## Th2SbN2 [I4/mmm]
r²SCAN+rVV10 results
net moment: 0.00 μB per atom